| Formula | System | Theory | Remark | Thermodynamic energy threshold E_thr at 0 K [eV] |
|---|---|---|---|---|
| gas-phase electron-impact dissociative ionization e + CHF=CF → F⁺ + C₂HF + 2e | parent molecule: 1,2-difluorovinyl radical | PBE0-D3(BJ)//ωB97X-D3(BJ) | not checked against measurements | 20.00 |
| gas-phase negative ion formation via e⁻ + RhCl(NH₂) → Rh(NH₂)⁻ + Cl | - | ωB97M-V//ωB97X-D3(BJ) | not checked against measurements; a ground state's spin is unsure; spin-contaminated | 2.69 |
| the gas-phase dissociative ionization e⁻ + GeOBr2 → GeBr2 + O⁺ + 2 e⁻ | - | r2SCAN-D4//ωB97X-D3(BJ) | not checked against measurements | 17.21 |
| gas-phase SH⁺ formation via e⁻ + P(SH)₃ → P(SH)₂ + SH⁺ + 2e⁻ | - | PBE0-D3(BJ)//ωB97X-D3(BJ) | not checked against measurements | 12.93 |
| gas-phase dissociative ionization e⁻ + HfEtCl2 → HfEtCl + Cl⁺ + 2 e⁻ | - | r2SCAN-D4//ωB97X-D3(BJ) | not checked against measurements; the spin-orbit correction may lower a closed shell slightly too much | 18.47 |
| gas-phase ion-pair formation e⁻ + Rh(acac)(chd) → Rh(acac)⁻ + chd⁺ + e⁻ | acac: acetylacetonato, chd: 1,3-cyclohexadiene | PBE0-D3(BJ)//ωB97X-D3(BJ) | not checked against measurements; the double hybrid and the other functionals disagree; a ground state's spin is unsure | 10.36 |
| electron-attachment-induced cleavage of vapor-phase ZrF₂Cl₂ into neutral ZrF₂Cl and the atomic chlorine anion | - | ωB97M-V//ωB97X-D3(BJ) | not checked against measurements | 1.41 |
| gas-phase dissociative ionization e⁻ + TiCl(NMe2)2 → Ti(NMe2)2 + Cl⁺ + 2 e⁻ | - | r2SCAN-D4//ωB97X-D3(BJ) | not checked against measurements | 18.16 |
| gas-phase dissociative ionization e⁻ + InMeF → InMe + F⁺ + 2 e⁻ | - | ωB97M-V//ωB97X-D3(BJ) | not checked against measurements | 21.07 |
| gas-phase electron–TaF₃Cl collision process yielding the TaF₃⁺ fragment ion, a neutral Cl atom and 2 free electrons | - | PBE0-D3(BJ)//ωB97X-D3(BJ) | not checked against measurements | 12.34 |
| gas-phase electron–CHFBrI collision process yielding the CHFBr⁺ fragment ion, a neutral I atom and 2 free electrons | - | ωB97M-V//ωB97X-D3(BJ) | - | 10.28 |
| gas-phase dissociative ionization e⁻ + ZnMe(CH2tBu) → Zn(CH2tBu)⁺ + CH3 + 2 e⁻ | - | r2SCAN-D4//ωB97X-D3(BJ) | not checked against measurements | 9.68 |